Calculated properties

1. regular Ga-O bond near the a-Al2O3/a-InGaZnO4 interface, 2.3 Å into the amorphous InGaZnO4 from interface 1, total charge 0, reaction: among the atoms of Ga-O + H2, a step that breaks Ga-O, In-O, In-O, In-O, Zn-O, Zn-O, Zn-O, O-Al and H-H and forms In-O, In-O, Zn-O, Zn-H, Zn-O, O-H and O-Al: HISS (remark: one path at one site in one model; may include a change elsewhere in the stack; not checked against measurements) energy of the initial state with respect to the neutral site plus free H2 0.49 eV, E_FS − E(site⁰) − E(H2, gas) 0.89 eV
2. O vacancy in the vicinity of the a-In3GaZn2O8/a-Al2O3 interface, 1.4 Å into the amorphous Al2O3 from interface 2, total charge 0, reaction: the O vacancy + H2 → 2 H on its cations: DFT (r2SCAN) (remark: one path at one site in one model; the reactants have a lower arrangement; not checked against measurements) energy of the initial state with respect to the neutral site plus free H2 0.75 eV
3. GeO2/Ge(001) interface with a nearby oxygen vacancy, 5.1 Å into the amorphous GeO2 from interface 2, total charge 0, reaction: Ge-Ge + H2 → Ge-H + H-Ge: hybrid DFT (HSE06) (remark: one path at one site in one model; may include a change elsewhere in the stack; not checked against measurements) energy of the initial state with respect to the neutral site plus free H2 0.07 eV, energy of the transition state with respect to the neutral site plus free H2 1.62 eV, E_FS − E(site⁰) − E(H2, gas) -0.95 eV
4. a regular Hf-O bond near the interface of amorphous HfO2 on amorphous InGaZn4O7, 0.9 Å into the amorphous HfO2 from interface 1, total charge 0, reaction: Hf-O + H2 → Hf-H + H-O: HISS (remark: one path at one site in one model; an end point may not be fully relaxed; the path dips below its start; not checked against measurements) energy of the initial state with respect to the neutral site plus free H2 1.65 eV
5. O vacancy in the vicinity of the a-SiO2/a-HfO2 interface, 1.2 Å into the amorphous HfO2 from interface 1, total charge 0, reaction: the O vacancy + H2 → 2 H on its cations: RPBE (remark: one path at one site in one model; the H2 is bound to the site; not checked against measurements) energy of the initial state with respect to the neutral site plus free H2 0.90 eV, energy of the transition state with respect to the neutral site plus free H2 1.02 eV, E_FS − E(site⁰) − E(H2, gas) -0.74 eV
6. regular Si-O bond near the interface of nitrided SiO2 on 4H-SiC(11-20), 0.7 Å into the amorphous SiO2 from interface 1, total charge 0, reaction: Si-O + H2 → Si-H + H-O: RPBE (remark: one path at one site in one model; not checked against measurements) energy of the initial state with respect to the neutral site plus free H2 0.56 eV, energy of the transition state with respect to the neutral site plus free H2 2.85 eV, E_FS − E(site⁰) − E(H2, gas) 2.37 eV
7. O vacancy in the vicinity of the a-SiO2/a-La2O3 interface, 1.8 Å into the amorphous La2O3 from interface 1, total charge 0, reaction: the O vacancy + H2 → 2 H on its cations: hybrid DFT (HSE06) (remark: one path at one site in one model; not checked against measurements) energy of the initial state with respect to the neutral site plus free H2 0.31 eV
8. V_O near the a-SiO2/a-InGaZnO4 interface, model 2, 1.8 Å into the amorphous SiO2 from interface 1, total charge 0, reaction: Si-Si + H2 → Si-H + H-Si: HISS (remark: one path at one site in one model; may include a change elsewhere in the stack; not checked against measurements) energy of the initial state with respect to the neutral site plus free H2 0.11 eV, energy of the transition state with respect to the neutral site plus free H2 1.82 eV, E_FS − E(site⁰) − E(H2, gas) -2.00 eV
9. V_O near the a-Al2O3/bixbyite-In2O3(001) interface, 2.5 Å into the bixbyite In2O3 from interface 2, total charge 0, reaction: the O vacancy + H2 → 2 H on its cations: DFT (r2SCAN) (remark: one path at one site in one model; not checked against measurements) energy of the initial state with respect to the neutral site plus free H2 1.05 eV, energy of the transition state with respect to the neutral site plus free H2 1.35 eV, E_FS − E(site⁰) − E(H2, gas) 0.08 eV
10. regular Zn-O bond near the a-HfO2/a-InGa3Zn2O8 interface, 0.2 Å into the amorphous InGa3Zn2O8 from interface 2, total charge 0, reaction: Zn-O + H2 → Zn-H + H-O: RPBE (remark: one path at one site in one model; not checked against measurements) energy of the initial state with respect to the neutral site plus free H2 2.05 eV, energy of the transition state with respect to the neutral site plus free H2 2.14 eV, E_FS − E(site⁰) − E(H2, gas) 1.38 eV
11. Si4O5N2/Si(001) interface with a nearby oxygen vacancy, 0.8 Å into the amorphous Si4O5N2 from interface 1, total charge 0, reaction: among the atoms of Si-Si + H2, a step that breaks H-H and forms Si-H and Si-H: HISS (remark: one path at one site in one model; not checked against measurements) energy of the initial state with respect to the neutral site plus free H2 0.39 eV, E_FS − E(site⁰) − E(H2, gas) -2.11 eV
12. a regular Ga-O bond near the interface of amorphous Al2O3 on amorphous InGa3Zn2O8, 1.3 Å into the amorphous Al2O3 from interface 1, total charge 0, reaction: among the atoms of Ga-O + H2, a step that breaks H-H and forms O-H and Al-H: RPBE (remark: one path at one site in one model; not checked against measurements) energy of the initial state with respect to the neutral site plus free H2 1.55 eV, E_FS − E(site⁰) − E(H2, gas) 2.38 eV
13. O vacancy in the vicinity of the a-Al2O3/a-HfO2 interface, 0.9 Å into the amorphous HfO2 from interface 1, total charge 0, reaction: among the atoms of the O vacancy + H2, a step that breaks Hf-H, Hf-H and Al-H and forms Hf-H, Hf-H and Al-H: RPBE (remark: one path at one site in one model; not checked against measurements) energy of the initial state with respect to the neutral site plus free H2 -0.26 eV, E_FS − E(site⁰) − E(H2, gas) -0.26 eV
14. regular Ga-O bond near the interface of Al2O3 on GaN(0001), 0.1 Å into the amorphous Al2O3 from interface 1, the Ga face, (0001), of GaN against Al2O3, total charge 0, reaction: Ga-O + H2 → Ga-H + H-O: r²SCAN+rVV10 (remark: one path at one site in one model; not checked against measurements) energy of the initial state with respect to the neutral site plus free H2 0.74 eV, energy of the transition state with respect to the neutral site plus free H2 1.63 eV, E_FS − E(site⁰) − E(H2, gas) 1.40 eV
15. O vacancy near the interface of a HfO2 and SiO2 bilayer on Si(110), HfO2 outermost, 1.2 Å into the amorphous SiO2 from interface 1, the upper (110) face of Si against SiO2, total charge 0, reaction: Si-Si + H2 → Si-H + H-Si: DFT (r2SCAN) (remark: one path at one site in one model; not checked against measurements) energy of the initial state with respect to the neutral site plus free H2 0.48 eV, energy of the transition state with respect to the neutral site plus free H2 1.81 eV, E_FS − E(site⁰) − E(H2, gas) -0.76 eV
16. regular Hf-O bond near the a-HfO2/a-In2O3 interface, 1.5 Å into the amorphous HfO2 from interface 2, total charge 0, reaction: among the atoms of Hf-O + H2, a step that breaks In-O, In-O, In-O, In-O, In-O, O-Hf and H-H and forms In-O, In-O, In-O, In-O, In-O, In-O, In-O, O-H and O-H: DFT (r2SCAN) (remark: one path at one site in one model; an end point may not be fully relaxed; may include a change elsewhere in the stack; not checked against measurements) energy of the initial state with respect to the neutral site plus free H2 0.62 eV
17. regular Ga-O bond near the interface of Al2O3 on Ga-terminated GaAs(001), 0.6 Å into the amorphous Al2O3 from interface 1, the upper cation-terminated (001) face of GaAs against Al2O3, total charge 0, reaction: Ga-O + H2 → Ga-H + H-O: DFT (r2SCAN) (remark: one path at one site in one model; not checked against measurements) energy of the initial state with respect to the neutral site plus free H2 0.60 eV, energy of the transition state with respect to the neutral site plus free H2 1.52 eV, E_FS − E(site⁰) − E(H2, gas) 1.10 eV
18. O vacancy in the interfacial region of orthorhombic Hf0.5Zr0.5O2(100) on amorphous Al2O3, 0.0 Å into the amorphous Al2O3 from interface 1, total charge 0, reaction: among the atoms of the O vacancy + H2, a step that breaks Al-H and Al-H and forms Zr-H and Hf-H: HISS (remark: one path at one site in one model; not checked against measurements) energy of the initial state with respect to the neutral site plus free H2 -1.40 eV
19. O vacancy in the vicinity of the a-Al2O3/a-ZrO2 interface, 0.1 Å into the amorphous Al2O3 from interface 1, total charge 0, reaction: the O vacancy + H2 → 2 H on its cations: hybrid DFT (HSE06) (remark: one path at one site in one model; the start was held apart, and is no minimum; the H2 is bound to the site; not checked against measurements) energy of the initial state with respect to the neutral site plus free H2 0.77 eV
20. an O vacancy near the interface of amorphous HfO2 on amorphous InGaZnO4, 2.0 Å into the amorphous InGaZnO4 from interface 2, total charge 0, reaction: the O vacancy + H2 → 2 H on its cations: RPBE (remark: one path at one site in one model; not checked against measurements) energy of the initial state with respect to the neutral site plus free H2 0.91 eV, energy of the transition state with respect to the neutral site plus free H2 1.81 eV, E_FS − E(site⁰) − E(H2, gas) 0.87 eV
21. regular In-O bond near the a-HfO2/a-In3GaZn2O8 interface, 2.3 Å into the amorphous In3GaZn2O8 from interface 1, total charge 0, reaction: In-O + H2 → In-H + H-O: r²SCAN+rVV10 (remark: one path at one site in one model; the bonds that change differ from those named; not checked against measurements) energy of the initial state with respect to the neutral site plus free H2 0.30 eV, energy of the transition state with respect to the neutral site plus free H2 1.38 eV, E_FS − E(site⁰) − E(H2, gas) 0.98 eV
22. regular Si-Si bond near the SiO2/Si(001) interface (model 2), 1.9 Å into the Si from interface 1, total charge 0, reaction: Si-Si + H2 → Si-H + H-Si: hybrid DFT (HSE06) (remark: one path at one site in one model; not checked against measurements) energy of the initial state with respect to the neutral site plus free H2 0.16 eV, energy of the transition state with respect to the neutral site plus free H2 2.04 eV, E_FS − E(site⁰) − E(H2, gas) 0.03 eV
23. an O vacancy near the interface of orthorhombic Hf0.5Zr0.5O2(100) on amorphous SiO2, 0.7 Å into the orthorhombic Hf0.5Zr0.5O2 from interface 1, total charge 0, reaction: the O vacancy + H2 → 2 H on its cations: DFT (r2SCAN) (remark: one path at one site in one model; the start was held apart, and is no minimum; the H2 is bound to the site; not checked against measurements) energy of the initial state with respect to the neutral site plus free H2 0.63 eV
24. V_O near the a-SiO2/1L-MoS2 interface, 2.5 Å into the amorphous SiO2 from interface 1, total charge 0, reaction: Si-Si + H2 → Si-H + H-Si: RPBE (remark: one path at one site in one model; not checked against measurements) energy of the initial state with respect to the neutral site plus free H2 0.01 eV, energy of the transition state with respect to the neutral site plus free H2 2.12 eV, E_FS − E(site⁰) − E(H2, gas) -1.21 eV
25. regular Al-Sn bond near the interface of amorphous Al2O3 on SnO(001), 0.7 Å into the SnO from interface 1, total charge 0, reaction: Al-Sn + H2 → Al-H + H-Sn: r²SCAN+rVV10 (remark: one path at one site in one model; the reactants have a lower arrangement; not checked against measurements) energy of the initial state with respect to the neutral site plus free H2 -0.05 eV
26. V_O near the a-HfO2/1L-WSe2 interface, 2.0 Å into the amorphous HfO2 from interface 1, total charge 0, reaction: the O vacancy + H2 → 2 H on its cations: HSE06+D3(BJ) (remark: one path at one site in one model; the start was held apart, and is no minimum; the H2 is bound to the site; not checked against measurements) energy of the initial state with respect to the neutral site plus free H2 -0.19 eV
27. regular Si-O bond near the interface of SiO2 on GaN(1-100), 1.3 Å into the amorphous SiO2 from interface 1, total charge 0, reaction: Si-O + H2 → Si-H + H-O: DFT (r2SCAN) (remark: one path at one site in one model; not checked against measurements) energy of the initial state with respect to the neutral site plus free H2 0.19 eV, energy of the transition state with respect to the neutral site plus free H2 3.08 eV, E_FS − E(site⁰) − E(H2, gas) 1.73 eV
28. regular Si-O bond near the a-ZrO2/a-SiO2 interface, 1.4 Å into the amorphous SiO2 from interface 1, total charge 0, reaction: Si-O + H2 → Si-H + H-O: RPBE (remark: one path at one site in one model; not checked against measurements) energy of the initial state with respect to the neutral site plus free H2 0.28 eV, energy of the transition state with respect to the neutral site plus free H2 4.15 eV
29. an O vacancy near the interface of amorphous Al2O3 on amorphous InGaZn4O7, 2.6 Å into the amorphous InGaZn4O7 from interface 2, total charge 0, reaction: the O vacancy + H2 → 2 H on its cations: HISS (remark: one path at one site in one model; the start differs between HSE06 and r2SCAN; not checked against measurements) energy of the initial state with respect to the neutral site plus free H2 0.41 eV
30. O vacancy defect near the interface of an amorphous SiO2 film with a β-Ga2O3(-201) substrate, 1.0 Å into the β-Ga2O3 from interface 1, total charge 0, reaction: the O vacancy + H2 → 2 H on its cations: DFT (r2SCAN) (remark: one path at one site in one model; a lower spin state wasn't relaxed; not checked against measurements) energy of the initial state with respect to the neutral site plus free H2 2.24 eV, E_FS − E(site⁰) − E(H2, gas) -1.28 eV
31. a regular Si-O bond near the interface of SiO2 on Si0.75Ge0.25(001) strained to Si, 0.8 Å into the amorphous SiO2 from interface 1, total charge 0, reaction: Si-O + H2 → Si-H + H-O: RPBE (remark: one path at one site in one model; not checked against measurements) energy of the initial state with respect to the neutral site plus free H2 0.15 eV, energy of the transition state with respect to the neutral site plus free H2 3.18 eV, E_FS − E(site⁰) − E(H2, gas) 2.55 eV
32. an O vacancy near the interface of amorphous Al2O3 on β-Ga2O3(-201), 1.1 Å into the amorphous Al2O3 from interface 1, total charge 0, reaction: the O vacancy + H2 → 2 H on its cations: RPBE (remark: one path at one site in one model; not checked against measurements) energy of the initial state with respect to the neutral site plus free H2 1.88 eV, energy of the transition state with respect to the neutral site plus free H2 2.35 eV, E_FS − E(site⁰) − E(H2, gas) 0.02 eV